Simulation summary

crystal  symmetry  system  functional  remark  result
TiHfCN  P4/mmm  (110) surface, 8.8 Å thick film  DFT-r2SCAN  -  work function 3.03 eV
Li2Y2IBr7  Cm  -  r²SCAN+D3(BJ)  -  hole mass (harmonic mean over directions) 1.043 m_e; energy of mixing from LiYI4 and LiYBr4 in the P2/m structure 3.981 meV/atom
SrFe2P4  I4/mmm  S replacing P, 1 of 16 replaced  DFT-r2SCAN  -  substitution energy 0.23 eV
Ti4InSbN2  P-6m2  (11-20) surface, 7.9 Å thick film  DFT-PBEsol  -  surface energy 1.72 J/m²
Ag3AlGa2S6  P31m  -  DFT-HSE06  -  volume 18.7 Å³ per atom
wolframite-type MgMoO4  P2/c  Ir replacing Mg, 1 of 4 replaced  DFT-HSE06  -  theoretical gap between filled and empty levels 0.000 eV
Ti4GaS8  F-43m  (001) surface, 4.9 Å film  DFT (LDA)  -  theoretical band gap 0.00 eV
HfTaW2Si2  Fmm2  -  DFT-r2SCAN  -  density of states within about 0.4 eV of the Fermi level 0.622 states/eV per atom
Sc2PdSi2  P4/mbm  -  PET-OMAD-S (machine-learned potential)  -  energy of formation -1.03 eV per atom
CdHg2S3  Cc  P replacing S (site 3 of 3), 1 of 18 replaced  DFT-PBEsol  -  substitution energy 1.51 eV
Ga2AlAsSb2  Pm  Zn replacing Ga (site 1 of 4), 1 of 8 replaced  PET-OMAD-S (machine-learned potential)  -  substitution energy 0.50 eV
Ta5Mn4Fe  P4/mmm  (101) surface, 8.9 Å thick film  HISS  -  density of states within about 0.2 eV of the Fermi level 0.328 states/eV per atom; spin polarisation near the Fermi level 4.32 %; largest spin moment on one atom 4.350 μB
CsLi2Sb  Pmmn  (100) surface, 19.1 Å thick film  DFT (LDA)  -  ionization potential 3.13 eV
CaCuAs  P-6m2  -  DFT-r2SCAN  -  volume 20.1 Å³ per atom
Ba5Nb4O15  P-3m1  Mn substituting for Nb (3-fold site), 1 in 4  SCAN  -  net spin moment of the cell 2 μB; largest spin moment on one atom 1.972 μB
Sc2ZnAl3  P63/mmc  (10-10) surface, 4.6 Å thick film  HISS  -  work function 3.75 eV
A15 Nb3Au  -  Bi replacing Nb, 1 of 24 replaced  DFT-HSE06  -  substitution energy 0.63 eV
Cu4Ga3AlO8  P2/m  Ag substituting for Cu (site 1 of 2), 1 in 8  HISS  -  theoretical widest gap near the Fermi level 3.536 eV; theoretical gap between filled and empty levels 3.536 eV
Ca2MgSbBi  Cmc21  -  HISS  -  theoretical widest gap near the Fermi level 1.041 eV; theoretical gap between filled and empty levels 1.041 eV
Ca3PClIBr  Pmmm  -  DFT-r2SCAN  -  mean electron mass 0.38 electron masses
NbV2Mo  P4/mmm  -  PET-OMAD-S (machine-learned potential)  without LO-TO splitting  top optical phonon 284 cm⁻¹
Ti6Al2C  Fm-3m  (111) surface, 18.9 Å thick film  DFT-r2SCAN  -  density of states within about 0.2 eV of the Fermi level 0.855 states/eV per atom; spin polarisation near the Fermi level -40.54 %; largest spin moment on one atom 0.802 μB
K4CoP2  R-3m  -  DFT-PBEsol  -  lattice constant a 5.523 Å; lattice constant c 25.69 Å; density 2.035 g/cm³; mean distance to the nearest neighbour 2.808 Å; mean distance from Co to its 2 nearest neighbours 2.124 Å
Nb5Si4  P63/mcm  neutral missing Nb atom (7-fold site), supercell of 36 atoms, under niobium-rich conditions  DFT-r2SCAN  -  defect formation energy 1.92 eV
VAl5  P6322  (10-10) surface, 4.2 Å thick film  DFT-r2SCAN  -  surface energy 1.61 J/m²
Mo3VS6Se2  P-6m2  Ta substituting for Mo (site 2 of 2), 1 in 9  HSE12s  doubtful: the moment doesn't fit the electron count, so bands are partly filled on this k-mesh  theoretical widest gap near the Fermi level 0.265 eV; theoretical gap between filled and empty levels 0.000 eV; net spin moment of the cell 3.111 μB; largest spin moment on one atom 1.363 μB
FePt2Mn  Cmmm  -  DFT-r2SCAN  -  density of states within about 0.4 eV of the Fermi level 0.526 states/eV per atom; spin polarisation near the Fermi level -49.63 %; shear modulus (Hill average) 71.24 GPa; Young's modulus (Hill average) 190.6 GPa; largest spin moment on one atom 4.095 μB; Poisson's ratio (Hill average) 0.338
Zr5FeSb3  P63/mcm  -  DFT-HSE06  -  density of states within about 0.4 eV of the Fermi level 0.486 states/eV per atom; spin polarisation near the Fermi level 10.03 %; largest spin moment on one atom 2.502 μB
InSb-IV  Cmcm  Hf replacing In (site 1 of 2), 1 of 12 replaced  WC  -  density of states within about 0.4 eV of the Fermi level 0.375 states/eV per atom
Sc2RhPd  P4/mmm  (110) surface, 11.3 Å thick film  DFT-r2SCAN  -  work function 3.89 eV
Fe3Al2Ge  P63/mmc  -  SevenNet-0 (machine-learned potential)  without LO-TO splitting  top optical phonon 344 cm⁻¹
LaH2I  P-3m1  freestanding sheet, 1 ML  rev-vdW-DF2  -  electron affinity 3.94 eV